Simulation summary

Crystal & Symmetry & Case & lab value & Functional & Remark & Surface energy [J/m²] \\
\hline
orthorhombic Mg₃S₂Se & Immm & (010) facet, 13.2 Å thick film & - & PET-OMAD-S (machine-learned potential) & - & 0.42 \\
orthorhombic YNiAl₃ & Pnma & (001) facet, 15.8 Å thick film & - & HSE06 & doubtful: it includes the strain energy of another functional's geometry & 1.77 \\
tetragonal SrMg₂Zn₂ & I4/mmm & (100) facet, 6.6 Å thick film & - & r²SCAN & - & 0.80 \\
tetragonal SrCuNiP₂ & I4̄m2 & (100) facet, 12.0 Å thick film & - & HSEsol & doubtful: it includes the strain energy of another functional's geometry & 1.16 \\
cubic Nb & Fd3̄m & (111) facet, 6.6 Å thick film & Nb (Im-3m): mean surface energy = 2.21 J/m² (at melting point, in vacuum, zero creep) & HSE06 & doubtful: it includes the strain energy of another functional's geometry & 2.62 \\
IrCo & P-6m2 & (11-20) surface, 5.3 Å film & - & LDA & doubtful: it includes the strain energy of another functional's geometry & 3.27 \\
tetragonal ScPtAg & P4/nmm & (100) facet, 8.7 Å thick film & - & PET-MAD-S 1.6 (machine-learned potential) & - & 1.65 \\
Ti2Fe3Sb2 & R3m & (11-20) surface, 6.3 Å film & - & r2SCAN+rVV10 & doubtful: it includes the strain energy of another functional's geometry & 2.25 \\
orthorhombic LaZrCu & Cmcm & (100) facet, 10.1 Å thick film & - & MACE-MPA-0 (machine-learned potential) & - & 0.95 \\
tetragonal MgNiSi & P4/nmm & (100) facet, 9.6 Å thick film & - & PET-OMat-S (machine-learned potential) & - & 1.17 \\
orthorhombic Au₃In₄Sb₂ & Immm & (010) facet, 9.4 Å thick film & - & mBEEF & doubtful: it includes the strain energy of another functional's geometry & 0.45 \\
monoclinic IrNi₃B₂ & C2/m & (110) facet, 10.1 Å thick film & - & r²SCAN & - & 2.49 \\
Sc2BiSe & R-3m & (10-10) surface, 4.6 Å film & - & r²SCAN & - & 0.72 \\
orthorhombic CuGeNO & Pmc2₁ & (010) facet, 20.2 Å thick film & - & rev-vdW-DF2 & doubtful: it includes the strain energy of another functional's geometry & 1.43 \\
orthorhombic Ta₁₁W & Cmmm & (010) facet, 6.9 Å thick film & - & HISS & doubtful: it includes the strain energy of another functional's geometry & 2.87 \\
orthorhombic CsNa₂F₃ & Immm & (010) facet, 6.9 Å thick film & - & r²SCAN & - & 0.34 \\
monoclinic Mn₂Sn₃O₈ & C2/m & (110) facet, 10.5 Å thick film & - & rigid-ion Morse (force field) & - & 1.43 \\
orthorhombic Fr₄RbBr₅ & Immm & (001) facet, 12.8 Å thick film & - & HSE06 & - & 0.17 \\
hexagonal TiPdAl & P6₃/mmc & (101̄0) facet, 7.7 Å thick film & - & EAM (force field) & - & 1.33 \\
tetragonal Ru₃Ir₂NiAl₂ & P4/mmm & (110) facet, 3.9 Å thick film & - & r²SCAN & - & 2.71 \\
ScGeTaO6 & P42nm & (100) surface, 7.0 Å film & - & SevenNet-0 (machine-learned potential) & - & 0.91 \\
trigonal MoCoNi & P3m1 & (112̄0) facet, 5.2 Å thick film & - & MACE-MPA-0 (machine-learned potential) & - & 2.29 \\
rhombohedral LuTlPo₂ & R3̄m & (112̄0) facet, 6.6 Å thick film & - & HSE06 & - & 0.49 \\
hexagonal Ta₂CoAl₃ & P6₃/mmc & (101̄0) facet, 13.2 Å thick film & - & GGA-PBEsol & - & 2.25 \\